DFT results

compound  system  method  remark  infrared intensity (per cell, field normal to the surface) [km/mol]
Si(100)-(2×1) with the dangling bond of each dimer atom saturated by H  band of the symmetric C-H stretch of CH3 bonded to C (3 modes per cell) at the reacting site after the step Si-H* + Hf(NEtMe)4 → Si-Hf(NEtMe)3* + HNEtMe, 1.2 nm² supercell  DFT-PBEsol  not checked against measurements; the product may have lower forms  20
α-cristobalite SiO2(101) surface with 4.9 single silanol groups per nm²  band of the symmetric Si-H stretch of SiH2 bonded to I and O (one mode per cell) at the reacting site before the step O-SiH2I* + H2O → O-SiH2(OH)* + HI (earlier: SiH2I2 binds at O-H and loses I as HI), 1.6 nm² supercell  rev-vdW-DF2  not checked against measurements  5.5